compound, case, theory, remark, result
gas-phase reaction MoF5(NiPr2) → MoF5 + NiPr2, -, a collision-limit estimate on CCSD(T)//PBE0-D3(BJ), not checked against measurements, log10 of an upper bound on the high-pressure rate constant in s⁻¹ at 200 °C -3.3; log10 of an upper bound on the high-pressure rate constant in s⁻¹ at 300 °C 0.9; log10 of an upper bound on the high-pressure rate constant in s⁻¹ at 400 °C 3.8
a-Si3N4 with 4.3 NH2/nm² and 4.3 NH/nm², "HfCl4 adsorbed on a full inhibitor layer of benzoic acid (bound by PhCOOH + NH2* → C7H5O2* + NH3; 4.3 per nm²), 1.16 nm² of surface per supercell", ωB97M-V//r²SCAN+rVV10, not checked against measurements; one patch of a glass that a learned potential made; the slab has a lower form, molecular adsorption energy (negative if bound) -0.49 eV
vacuum-separated HfO2 (011) slab containing 8 cation planes and constructed from the non-centrosymmetric orthorhombic structure (space group Pca2_1), "polar axis along c, 1 O replaced by NH on each surface per 37 Å² cell", PBEsol on r²SCAN+rVV10 geometries, not checked against measurements, bulk energy of the parent phase with respect to monoclinic P21/c bulk 60.0 meV per cation
Al(N(CH3)2)Cl2(ads) on IrAl(110) terminated by a mixed Al/Ir layer, -, rev-vdW-DF2, this method missed its lab check on binding energies, harmonic free energy of adsorption at 10 Pa and 200 °C -1.12 eV; harmonic free energy of adsorption at 10 Pa and 300 °C -0.83 eV; harmonic free energy of adsorption at 10 Pa and 400 °C -0.54 eV